Simulation summary

Formula	Symmetry	Case	Functional	Substitution energy [eV]
Mo3ReSe8	Imm2, #44	substitutional P on the Se site (P_Se) (site 4 of 4), 1 in 16	rVV10	-0.20
Cd3HgSeTe3	P3m1	Sb substituting for Te (next to 4 Cd), 1 in 12	BEEF-vdW	1.50